## m-hafnium dioxide, lutetium substituting for hafnium next to titanium substituting for hafnium (Lu_Hf–Ti_Hf), lowest-energy structure taken separately for each charge
HSE results
remark: the supercell may bias an open shell's anisotropy; not checked against measurements
change in formation energy per unit tensile biaxial strain in the (001) plane for charge state +1 with the Fermi level at the valence band maximum: -39 meV/%
∂E_form/∂ε for [100] uniaxial loading with free lateral relaxation, tensile strain positive, charge +1, Fermi energy at the VBM: -19 meV/%

## α-aluminium oxide (space group R-3c), carbon substituting for aluminum next to lanthanum substituting for aluminum (C_Al–La_Al), lowest-energy structure taken separately for each charge
HSE results
remark: the supercell may bias an open shell's anisotropy; not checked against measurements
slope of the defect formation energy versus biaxial strain in the (001) plane (tensile positive) for charge state 0: -694 meV/%
dE_f/dε for uniaxial stress ∥ [100] (ε > 0 in tension, q = 0, min. over orientations): -346 meV/%
strain derivative of the defect formation energy for uniaxial stress along [100] (tensile strain positive), charge state 0, maximum over defect orientations: -176 meV/%